| Formula | System | Functional | Remark | Electron affinity [eV] |
|---|---|---|---|---|
| Mo1 O6 W1 | two-dimensional (2D) nanosheet | GGA-PBE | doubtful | 7.7 |
| Br1 Ge2 P1 | two-dimensional (2D) nanosheet, uniaxial ε = -1.2% along the shortest lattice translation | GGA-PBE | - | 4.3 |